Computed values

Task: estimate the QSGW result for InScY2O6 (R-3, no. 148).
Answer: optical absorption threshold at 10 per micron 7.496 eV, reflectance at 589 nm 9.257 %, real refractive index (589 nm) 1.875, extinction coefficient at 589 nm 0.000, real refractive index (193 nm) 2.221 and extinction coefficient at 193 nm 0.000

Q: What does r2SCAN+D4 give for C18H14N2S4 (P2_1/c, no. 14) (ε_biax = +1% in the (100) plane)?
A: The computed band gap is 2.42 eV.